DFT results

BLYP run on RuGe₂ (#12) finished: N(E) within ~0.2 eV of E_F = 0.344 states/eV per atom
DFT (r2SCAN) run on Ni3N (P-6m2) finished: N(E) within ~0.2 eV of E_F = 0.617 states/eV per atom, average Fermi velocity = 2.846 10⁵ m/s, spin polarization near the Fermi level = -46.94 %, shear modulus (VRH average) = 85.86 GPa, Young's modulus E in the Hill approximation = 226.6 GPa, single-crystal elastic constant C11 = 346.8 GPa
HSE03 run on NbAsP (#129), lattice fixed to that of HfAsP finished: N(E) within ~0.2 eV of E_F = 0.360 states/eV per atom
DFT-LDA run on CuGePAs (R3m) finished: N(E) within ~0.2 eV of E_F = 0.331 states/eV per atom, average Fermi velocity = 5.774 10⁵ m/s
optB88-vdW run on Sn₂PbSi (#122) finished: N(E) within ~0.2 eV of E_F = 0.086 states/eV per atom
DFT-LDA run on CaCu₄In (#216) finished: N(E) within ~0.2 eV of E_F = 0.474 states/eV per atom
DFT (r2SCAN) run on Mg₂Au₃Zn₃ (#38) finished: N(E) within ~0.2 eV of E_F = 0.221 states/eV per atom
TM run on Hf2Si (I4/mcm), +2% uniaxial strain along [110] finished: N(E) within ~0.2 eV of E_F = 0.375 states/eV per atom, E(ε) − E(0) = 5.465 meV atom⁻¹, axial stress under uniaxial loading (tensile positive) = 4.834 GPa
hybrid DFT (HSE06) run on V₃Al (#65) finished: N(E) within ~0.2 eV of E_F = 0.827 states/eV per atom, average Fermi velocity = 3.543 10⁵ m/s
optPBE-vdW run on PdGeSe₄ (#10) finished: N(E) within ~0.2 eV of E_F = 0.208 states/eV per atom
v2-sregTM run on AlB₄P₄Sb (#44) finished: N(E) within ~0.2 eV of E_F = 0.031 states/eV per atom
hybrid DFT (HSE06) run on Ti₄AlC₂S (#187) finished: N(E) within ~0.2 eV of E_F = 0.183 states/eV per atom, shear modulus (VRH average) = 142.2 GPa, Young's modulus E in the Hill approximation = 333.4 GPa, single-crystal elastic constant C11 = 365.0 GPa, single-crystal elastic constant C12 = 75.75 GPa, single-crystal elastic constant C13 = 78.33 GPa
DFT (PBEsol) run on Au₃Al (#44) finished: N(E) within ~0.2 eV of E_F = 0.283 states/eV per atom, average Fermi velocity = 9.958 10⁵ m/s
DFT-LDA run on CoPd₅ (#189), (101̄0)-plane biaxial strain: +2.25% finished: N(E) within ~0.2 eV of E_F = 1.511 states/eV per atom, spin polarization near the Fermi level = -65.08 %, max. atomic spin moment m_s = 2.120 μB
WC run on Cd₂AgZn (#99) finished: N(E) within ~0.2 eV of E_F = 0.298 states/eV per atom, average Fermi velocity = 10.88 10⁵ m/s
DFT (PBEsol) run on Mn2Al (I4/mcm) (remark: not the ground state; doubtful) finished: N(E) within ~0.2 eV of E_F = 1.129 states/eV per atom, single-crystal elastic constant C11 = 224.7 GPa, single-crystal elastic constant C12 = 213.3 GPa, single-crystal elastic constant C13 = 84.37 GPa, single-crystal elastic constant C33 = 271.7 GPa, single-crystal elastic constant C44 = 119.1 GPa
DFT (PBEsol) run on tetragonal perovskite SrRuO₃ (#140), biaxially strained by +1% in the (110) plane, cell otherwise fixed finished: N(E) within ~0.2 eV of E_F = 0.506 states/eV per atom, spin polarization near the Fermi level = -18.59 %, max. atomic spin moment m_s = 1.002 μB, E(ε) − E(0) = 3.177 meV atom⁻¹, mean in-plane stress (negative in compression) = 4.306 GPa; vs measured: unstrained SrRuO3 (perovskite, Pnma): ordered moment = 1.4 μB (for Ru, neutron diffraction)
DFT-LDA run on Mo3Rh2Pt (P-6m2), on the lattice of Mo3Rh2Ni finished: N(E) within ~0.2 eV of E_F = 0.778 states/eV per atom
DFT (PBEsol) run on V2Co3Ni (Cmmm) finished: N(E) within ~0.2 eV of E_F = 1.169 states/eV per atom, shear modulus (VRH average) = 108.1 GPa, Young's modulus E in the Hill approximation = 284.6 GPa, ν (Hill average) = 0.317, speed of sound (longitudinal, polycrystalline) = 6.830 km/s, aggregate shear-wave velocity V_S = 3.536 km/s
hybrid DFT (HSE06) run on Hf4InAl (P-6m2) finished: N(E) within ~0.2 eV of E_F = 0.758 states/eV per atom, shear modulus (VRH average) = 58.57 GPa, Young's modulus E in the Hill approximation = 150.1 GPa, single-crystal elastic constant C11 = 196.7 GPa, single-crystal elastic constant C12 = 111.7 GPa, single-crystal elastic constant C13 = 48.65 GPa
DFT-LDA run on Ga4NPAs2 (Amm2) finished: N(E) within ~0.2 eV of E_F = 0.107 states/eV per atom
DFT (r2SCAN) run on YZrZn₄ (#216) finished: N(E) within ~0.2 eV of E_F = 1.114 states/eV per atom
HSEsol run on ZnYSn₂ (#123), lattice fixed to that of MgYSn₂ (remark: doubtful: the k-mesh, or the interpolation on it, may be too coarse) finished: N(E) within ~0.2 eV of E_F = 0.404 states/eV per atom, average Fermi velocity = 7.338 10⁵ m/s
OFR2 run on Pd2Si3 (P63/mmc), on the lattice of Ni2Si3 finished: N(E) within ~0.2 eV of E_F = 0.213 states/eV per atom
DFT (PBEsol) run on BaAu₂Si₂ (#139) finished: N(E) within ~0.2 eV of E_F = 0.371 states/eV per atom, shear modulus (VRH average) = 44.47 GPa, Young's modulus E in the Hill approximation = 114.7 GPa, single-crystal elastic constant C11 = 142.2 GPa, single-crystal elastic constant C12 = 51.38 GPa, single-crystal elastic constant C13 = 72.30 GPa
rSCAN run on Cu₂Zn₃ (#164), lattice fixed to that of Cu₂Al₃ finished: N(E) within ~0.2 eV of E_F = 0.342 states/eV per atom
DFT (r2SCAN) run on Li2PtGa (F-43m) finished: N(E) within ~0.2 eV of E_F = 0.322 states/eV per atom, average Fermi velocity = 9.124 10⁵ m/s, isotropically averaged Drude plasma energy = 7.550 eV, ⟨ρλ⟩ (orientational average) = 8.636 10⁻¹⁶ Ω m²
HSE12s run on PdCu4 (I4/m), +1.5% uniaxial strain along [001] finished: N(E) within ~0.2 eV of E_F = 0.235 states/eV per atom, E(ε) − E(0) = 0.536 meV atom⁻¹, axial stress under uniaxial loading (tensile positive) = 0.936 GPa
TM run on Hf₂Pt₂ZnHg (#12), (001)-plane biaxial strain: +1.6% finished: N(E) within ~0.2 eV of E_F = 0.377 states/eV per atom, E(ε) − E(0) = 7.378 meV atom⁻¹, mean in-plane stress (negative in compression) = 4.130 GPa
DFT (PBEsol) run on Hf2ZrN (Cmmm), -1.2% uniaxial strain along [010] finished: N(E) within ~0.2 eV of E_F = 0.434 states/eV per atom, average Fermi velocity = 4.040 10⁵ m/s, E(ε) − E(0) = 1.585 meV atom⁻¹, axial stress under uniaxial loading (tensile positive) = -2.533 GPa
r2SCAN+SOC run on RuCuZn2 (Fm-3m) finished: N(E) within ~0.2 eV of E_F = 0.284 states/eV per atom, average Fermi velocity = 6.366 10⁵ m/s
hybrid DFT (HSE06) run on MnP-type NiSi (remark: doubtful) finished: N(E) within ~0.2 eV of E_F = 0.203 states/eV per atom